According to DFT (PBEsol), the (11$\bar{2}$0) facet of CoMnGe [P6$_{3}$/mmc] (6.0 Å slab) (remark: doubtful) has a spin polarisation near the Fermi level of -23.42 %.

At the DFT (PBEsol) level, the (001) surface of Ru3Co [C2/m] (9.1 Å film) shows a spin polarisation near the Fermi level of 3.00 %.

According to DFT (PBEsol), a (111)-oriented film of Au$_{3}$Pd (~9 Å thick, outermost Au replaced by Fe) has a spin polarisation near the Fermi level of -48.40 % and a largest spin moment on one atom of 2.966 μB.

According to r2SCAN meta-GGA, the (110) facet of Mn$_{3}$Si [Fm$\bar{3}$m] (7.9 Å slab) has a spin polarisation near the Fermi level of -9.60 %.

At the DFT (PBE) level, a (001) film of Fe2NiO3 (about 13 Å thick, with Co for the outermost Fe) shows a spin polarisation near the Fermi level of -74.11 % and a largest spin moment on one atom of 3.747 μB.

At the DFT (PBE) level, the (100) facet of IrAgCo [Imm2] (5.4 Å slab) (remark: doubtful) shows a spin polarisation near the Fermi level of -59.87 %.

At the DFT (PBE) level, the (100) facet of NiCoFe [Imm2] (3.7 Å slab) (remark: doubtful) shows a spin polarisation near the Fermi level of -69.75 %.

At the DFT (PBE) level, the (11$\bar{2}$0) facet of FeCuSe$_{2}$ [P3m1] (3.9 Å slab) shows a spin polarisation near the Fermi level of 19.22 % and a largest spin moment on one atom of 2.691 μB.